Within r2SCAN+rVV10, the reaction SiHCl3 → SiHCl2* + Cl* on bare Si0.5Ge0.5(100), with buckled dimers (p(2×2)) (1.22 nm² cell) (remark: one random arrangement of the alloy) is found to have a dTS(Si–Ge) of the bond formed in the reaction of 2.96 Å, a dTS(Cl–Si) of the bond formed in the reaction of 2.40 Å, a Si–Cl separation at the saddle point for the bond that breaks of 2.18 Å, a lower limit of the transition-state imaginary frequency of 80 cm⁻¹ and a ZPE correction to ETS (reference: separated reactants) of 0.00 eV.